Simulation summary

| Compound | Space group | Functional | Shear modulus [GPa] | Young's modulus [GPa] | Poisson ratio | Density [g/cm³] | Hydrostatic bulk modulus [GPa] | Universal anisotropy index | measured |
|---|---|---|---|---|---|---|---|---|---|
| SnP3 | R-3m | DFT (r2SCAN) | 29.0 | 72.4 | 0.25 | 4.13 | 43.5 | 2.0 | density 4.1 g/cm³ (273 K) |